DFT results

crystal, case, theory, remark, result
splitting of surface-bound NO into adsorbed nitrogen and oxygen atoms on Rh(100), -, optB88-vdW//rev-vdW-DF2, the same calculation in rev-vdW-DF2 missed its lab check, transition-state energy relative to the adsorbed reactant 0.45 eV
H2O2* → OOH* + H* on Mo(110) already carrying 12.5 × 10¹⁴ CO/cm², slab cell with a surface area of 1.12 nm², rev-vdW-DF2, "this method missed its lab check on clean surfaces' barriers; the barrier may be far too high, as the path may not begin at the reactant's lowest pose; only an estimate, as no saddle converged; a reactant or product has no intact minimum", transition-state energy relative to the adsorbed reactant 0.62 eV
reaction Ni(Me-amd)2* → Ni(Me-amd)* + Me-amd* on Al/Ni-terminated NiAl(110) precovered with 1.8 CH3CH(CH2)CH3 per nm², "1.64 nm² cell, Me-amd: N,N'-dimethylacetamidinate", optB88-vdW//rev-vdW-DF2, the same calculation in rev-vdW-DF2 missed its lab check on clean surfaces' barriers, transition-state energy relative to the adsorbed reactant 0.89 eV; transition-state energy relative to the gas-phase reactant -2.97 eV
the reaction Ru(chd)(CO)3* → Ru(chd)(CO)2* + CO* on Ru(10-15) precovered with 5.9 O per nm², "1.69 nm² cell, chd: 1,3-cyclohexadiene", RPBE//rev-vdW-DF2, "a ligand is bound by another atom than usual; the layer rearranges into a higher form than its reference, and a lower one may exist; an adsorbed state may be short-lived; the search may have missed a lower arrangement of the layer; the reactant is unbound in this method, so this means little; the top lies below the separated reactants or products", transition-state energy relative to the adsorbed reactant -0.02 eV